Calculated properties

formula & space group & system & functional & result \\
\hline
Ta$_{2}$Sr$_{2}$O$_{7}$ & Cmcm & - & DFT (r2SCAN) & crystal density 6.99 g/cm^3; energy above the lowest-energy combination of other phases -11 meV atom⁻¹; E$_{coh}$ per atom 6.91 eV atom⁻¹ \\
TiAlN$_{2}$ & R$\bar{3}$m & (10$\bar{1}$4) facet & DFT (r2SCAN) & E$_{surf}$ 1.5 J/m^2 \\
LaNaSe$_{4}$ & P4/nbm & - & r²SCAN's bands fitted to HSE06's (with spin-orbit coupling) & E$_{g}$ used (HSE06+SOC) 1.44 eV \\
orthorhombic MnCoSi & Pnma & (210) surface & DFT (r2SCAN) & WF 4.7 eV \\